ScRuAl3 in Pm-3m by DFT-r2SCAN -> elastic constant (C11) 194 GPa, elastic constant (C12) 98.8 GPa, elastic constant (C44) 114 GPa
rhombohedral NaFeO3 in R-3, no. 148 by r²SCAN+U -> volume 11 Å³ per atom
triclinic C14H12O5 in P-1, no. 2 by r²SCAN+rVV10 -> volume 9 Å³ per atom
orthorhombic NaPdPtO4 in Imma, no. 74 by DFT-r2SCAN -> electron density of states mass 2.1 m_e, effective density of conduction states at 300 K 7.7e+19 per cm³, distance to the next conduction band of its spin 0.00 eV, hole mass 3.4 m_e, hole density of states mass 6.0 m_e, effective density of valence states at 300 K 3.7e+20 per cm³
monoclinic BaInCl3 in P2_1/m, no. 11 by r²SCAN+rVV10 -> band centre from the valence band top (filled shells, Cl 3p) -2.33 eV
NiGaTe in R-3m by r²SCAN+rVV10 -> absorption of a small sphere in water (400 to 700 nm) 16 μm²/μm³, absorption of a small sphere in water (700 to 1350 nm) 8.0 μm²/μm³
triclinic Ag2PSe5 in P1, no. 1 by r²SCAN+rVV10 -> theoretical band gap 0.0 eV
NaLiMn2F6 in R3 by r²SCAN+U -> theoretical band gap 4.1 eV
orthorhombic LiVO2(TeO3) in P2_12_12_1, no. 19 by DFT-r2SCAN -> formation energy -2.0 eV per atom
orthorhombic Sc4MgCu3 in Pmmm, no. 47 by DFT-r2SCAN -> nearest neighbours (Sc–Cu) 2.73 Å, nearest neighbours (Sc–Mg) 2.89 Å
artroeite (PbAl(OH)2F3) by r²SCAN+rVV10 -> bulk modulus 60 GPa
Cs2Pd3ThS6 in Fmmm by r²SCAN+rVV10 -> formation energy -1.3 eV per atom
tetragonal Mn7ZnN2 in P4/mmm, no. 123 by DFT-r2SCAN -> magnetisation 1.11 T, spin polarisation at Fermi level -37 %
orthorhombic NbFeAs in Pnma, no. 62 by DFT-r2SCAN -> field gradient Vzz (As) 4.69 ×10²¹ V/m², field gradient's asymmetry (As) 0.27, quadrupole coupling size (As) 35.2 MHz, highest NQR line (As) 17.8 MHz
LiTlThSe3 in Cmcm by r²SCAN+rVV10 -> mean Bader basin volume (Li) 3.6 Å³, mean Bader basin volume (Tl) 31.4 Å³, mean Bader basin volume (Th) 22.1 Å³, mean Bader basin volume (Se) 36.5 Å³
monoclinic Mo2Cr4Ga3C3 in C2/c, no. 15 by DFT-r2SCAN -> nearest neighbours (Cr–C) 1.98 Å, nearest neighbours (Mo–C) 2.07 Å, nearest neighbours (Cr–Ga) 2.63 Å
rhombohedral LaMgAg2 in R-3m, no. 166 by DFT-r2SCAN -> bulk modulus 56 GPa
Rh2O3(II)-type Ga2O3 by r²SCAN + spin-orbit coupling -> r2SCAN gap with the coupling 3.25 eV [expt.: Ga2O3 (phase not stated): band gap 4.6 eV (probably optical gap)]
orthorhombic Ba5In4Po4S7 in Imm2, no. 44 by r²SCAN+rVV10 -> nearest neighbours (In–S) 2.44 Å, nearest neighbours (In–Po) 2.87 Å, nearest neighbours (Ba–S) 3.13 Å
Y2Mg2Cu3 in C2/m by DFT-r2SCAN -> mean Bader basin volume (Y) 20.8 Å³, mean Bader basin volume (Mg) 7.7 Å³, mean Bader basin volume (Cu) 28.3 Å³
triclinic C18H14AuCl2PSe in P-1, no. 2 by r²SCAN+rVV10 -> energy above hull 175 meV/atom, cohesive energy 5.00 eV/atom, density 2.32 g/cm³, formation energy with spin-orbit coupling -0.028 eV/atom
cubic ScHfPtZn in F-43m, no. 216 by DFT-r2SCAN -> colour CIELAB (L*) 66, colour CIELAB (a*) 15, colour CIELAB (b*) 2, colour CIELAB (C*) 15
tetragonal V2Ru5SiB2 in P4/mbm, no. 127, ruthenium-99 Mössbauer spectra by DFT-r2SCAN -> mean isomer shift against Ru metal -0.18 mm/s
monoclinic Ti4OS8Cl6 in C2/c, no. 15 by r²SCAN+rVV10 -> formation energy -1.5 eV per atom
tetragonal UO3 in I4_1/amd, no. 141 by r²SCAN shifted to the HSE06 gap -> refractive index at long wavelengths 2.09, electronic permittivity 4.36, refractive index at 589 nm 2.15, birefringence at long wavelengths 0.000, birefringence at 589 nm 0.004, Abbe number 22
monoclinic Hf4W2C3P3 in C2/c, no. 15 by DFT-r2SCAN -> band centre from the Fermi level (filled shells, P 3p) -4.07 eV
C5H12MgN2O9 in P-1 by r²SCAN+rVV10 -> theoretical band gap 3.0 eV
Sc3Ni8Al in R3m by DFT-r2SCAN -> width of hyperbolic range 0.00 eV, mean interband ε2 from 800 to 2500 nm 48
TmCo6Ge6 in P6/mmm by DFT-r2SCAN -> field gradient Vzz (Co) -1.99 ×10²¹ V/m², field gradient's asymmetry (Co) 0.33, quadrupole coupling size (Co) 20.2 MHz, highest NQR line (Co) 4.27 MHz
triclinic C15H10N4O2 in P-1, no. 2 by r²SCAN + spin-orbit coupling -> r2SCAN gap with the coupling 2.58 eV
rhombohedral EuCuF6 in R-3, no. 148 by DFT-HSE06 -> theoretical least direct gap 3.95 eV
cubic Fr2LiGdCl6 in Fm-3m, no. 225 by r²SCAN+rVV10 -> magnetisation 0.28 T